wurtzite Ga0.67Sc0.33N(0001) film sandwiched between Ti-terminated TiN(111) electrodes under short-circuit conditions, 8 cation planes thick, ordered alloy with zigzag chains of the rarer cation, rock-salt TiN strained to fit the film, single domain, planes counted from the interface that the polarization points away from by r²SCAN+rVV10 (remark: not checked against measurements; an interface reacted) → cation–anion polar displacement along the film normal in cation plane 7 0.56 Å, cation–anion polar displacement along the film normal in cation plane 8 -1.36 Å
amorphous Al2O3 with 7.2 OH per nm², full inhibitor layer of imidazole (bound by imidazole → imidazole*), 1.11 nm² cell, 1.8 molecules per nm² by r²SCAN+rVV10 (remark: one more molecule would fit; one patch of a glass that a learned potential made; the slab has a lower form) → average N-Al distance in the surface bonds 2.07 Å, mean Q_Bader of a molecule's largest adsorbed fragment 0.01 e, change in the surface-normal dipole moment per cell compared with the uninhibited surface, positive if its positive end is on the vacuum side 1.17 e Å
bare monoclinic HfO2(-111), surface Hf atom (bonded to 6 O, and to Cl of the adsorbate; 1.4 Å below the adsorbate-free surface's top heavy atom; one of 3 alike) beside intact adsorbed TiCl4, coverage 0.76 per nm² by r²SCAN ΔSCF on r²SCAN+rVV10 geometries (remark: its lab check passed, but had no case like this; less sure for a transition metal in a compound) → Hf 4f7/2 BE shift from the substrate signal 0.14 eV, initial-state contribution to the Hf 4f7/2 core-level shift relative to the substrate peak 0.12 eV, Hf 4f7/2 core-level shift from the substrate line (final-state part only) 0.02 eV
CuAl2 (space group I4/mcm), vacancy-assisted Ga migration, substitutional on the Al site, paired with V_Al by PBEsol on r²SCAN geometries (remark: not checked against measurements) → solute–vacancy binding energy (positive = attractive) 0.07 eV
F in place of one Al atom 1.1 Å below the Al-terminated Al3Ti(110) surface, F relaxes off the site by RPBE on rescaled rev-vdW-DF2 geometries (remark: the same calculation in rev-vdW-DF2 missed its lab check on pure metals) → reaction energy for substituting F for Al, consuming HF(g) and yielding ½ H2(g) and Al(s) 0.88 eV, ΔE_seg (this site minus the equivalent site at 4.0 Å depth) -1.06 eV
monoclinic ZrO2 (space group P21/c), vacancy of O next to interstitial H, charge -2, spin 1/2, on the O site with 4 Zr at a mean 2.21 Å, about C1 symmetry, nucleus: Zr with 6 O at 2.11 to 2.29 Å, with the most spin by r²SCAN on HSE06 geometries → Voronoi spin population of the atom 0.250 electrons
a-InGaZnO4 cooled at a rate of 270 × 10¹² K/s, Ga atom (bonded to 3 O and 1 H; to 4 O without the defect; 1.73 Å from the defect) at an O vacancy holding one H (charge -1; as H on metal; the missing O was bonded to 1 In and 2 Ga; nearest metals Ga at 1.7 Å, Ga at 1.8 Å, In at 2.5 Å, Ga at 3.4 Å and Zn at 3.4 Å) by r2SCAN (remark: such values missed their lab check; a learned potential made the glass; metals trap two of the electrons, and in HSE06 such forms are almost never as stable as charge +1; includes a lasting rearrangement of the glass) → ⁷¹Ga C_Q 28.5 MHz, electric field gradient asymmetry parameter 0.54
CoSi2 (1 1 0), fluorite structure, unreconstructed, stoichiometric, vicinal to (111), terraces terminated by a complete Si-Co-Si trilayer, most stable edge termination in PBEsol at mid-range chemical potentials, lowest-coordinated atom 6-fold Co by RPBE on rescaled PBEsol geometries (remark: not checked against measurements) → vacuum work function 4.78 eV